Computed values

Si4CGe3 (Pmm2), Bi_Si (site 8 of 8), 12.5% Bi doping
functional: DFT-PBEsol
mean density of states in a window of roughly ±0.4 eV centred on EF: 0.231 states/eV per atom